monoclinic AgCu$_{2}$SbO$_{4}$ (P2/c, No. 13) by r2SCAN+rVV10 → V/N 13.1 Å³/atom